First-principles data

DFT-r2SCAN run on ScPt9Sn2 in P4/mmm finished: interband ε2 (0.5 eV) = 18, interband ε2 (0.75 eV) = 24, interband ε2 (1 eV) = 29, interband ε2 (1.25 eV) = 43, interband ε2 (1.5 eV) = 34, interband ε2 (2 eV) = 37
DFT-r2SCAN run on CaMg2Zn6 in P6/mmm finished: interband ε2 (0.5 eV) = 71, interband ε2 (0.75 eV) = 65, interband ε2 (1 eV) = 47, interband ε2 (1.25 eV) = 46, interband ε2 (1.5 eV) = 40, interband ε2 (2 eV) = 18
DFT-r2SCAN run on La2ZnIn3 in Fmmm finished: interband ε2 (3 eV) = 12, interband ε2 (5 eV) = 8.7
DFT-r2SCAN run on Ba3Pd7Sn2 in R-3m finished: interband ε2 (0.5 eV) = 56, interband ε2 (0.75 eV) = 37, interband ε2 (1 eV) = 24, interband ε2 (1.25 eV) = 18, interband ε2 (1.5 eV) = 21, interband ε2 (2 eV) = 16